1. RbScO2 (P63/mmc): HSE06 net magnetization 0.00 μ_B/atom
2. Bi₄RuBr₂ (C2/m): r2SCAN+rVV10 energy separation between the highest and second-highest valence bands at the VBM k-point 0.75 eV, minimum interband spacing to the next-higher band over near-edge electron states 0.28 eV, minimum splitting between the top two valence bands near the VBM 0.21 eV, average in-plane hole effective mass 2.13 m₀
3. SrZn2Ge2O7 (Pmn21): r2SCAN calculated minimum direct band gap 3.25 eV
4. Cs₂Y₂Se₃O₁₃ (C2/c): r2SCAN net magnetization 0.00 μ_B/atom